Calculated properties

| Formula | Method | Remark | Hole barrier [eV] |
|---|---|---|---|
| ZrO2 with a largely disordered Ti3La metal gate | r2SCAN with HSE06 band edges | a learned potential made the glass; doubtful | 4.273 |
| Al2O3 with a crystalline RhW metal gate, with 2 O/nm² at the interface | r2SCAN with HSE06 band edges | a learned potential made the glass; doubtful | 3.927 |
| HfO2 with a Pt3Ir metal gate | r2SCAN with HSE06 band edges | a learned potential made the glass; doubtful | 2.875 |
| Al2O3 with a SnW metal gate | r2SCAN with HSE06 band edges | a learned potential made the glass; doubtful | 4.018 |
| ZrO2 with a FeSi3 metal gate | r2SCAN with HSE06 band edges | a learned potential made the glass; doubtful | 3.965 |
| Al2O3 with a crystalline ZrC metal gate, with 2 O/nm² at the interface | r2SCAN with HSE06 band edges | a learned potential made the glass; doubtful | 4.864 |
| Dy0.8Zr0.2O1.6/GaN interface | r2SCAN with hybrid band edges | a learned potential made the glass; 4f levels left out | 1.181 |
| Nb3Co on amorphous SiO2 | r2SCAN with HSE06 band edges | a learned potential made the glass; doubtful | 5.404 |
| Al0.8La0.2O1.29N0.14/GaN interface | r2SCAN with hybrid band edges | a learned potential made the glass | 0.722 |
| Al2O3 with a crystalline NbRh metal gate, with 2 O/nm² at the interface | r2SCAN with HSE06 band edges | a learned potential made the glass; doubtful | 3.705 |
| amorphous Hf0.5Si0.5O1.22N0.52 on 4H-SiC | r2SCAN with hybrid band edges | a learned potential made the glass | 1.347 |
| HfSiO4 with a crystalline Re metal gate, with 4.5 O/nm² at the interface | r2SCAN with HSE06 band edges | a learned potential made the glass; doubtful | 3.943 |
| tetragonal TaAs(001)/orthorhombic Bi2O2S(021) | r2SCAN+rVV10 with HSE06 band edges | this method failed a lab check: a barrier's change between two metals on one substrate | 1.54 |
| ZrO2 with a largely disordered CaRu metal gate, with 7 O/nm² at the interface | r2SCAN with HSE06 band edges | a learned potential made the glass; doubtful | 4.249 |
| ZrO2 with a largely disordered BaW metal gate, with 4.5 O/nm² at the interface | r2SCAN with HSE06 band edges | a learned potential made the glass; doubtful | 4.393 |
| ZrO2 with a Ti3Hf metal gate | r2SCAN with HSE06 band edges | a learned potential made the glass; doubtful | 4.177 |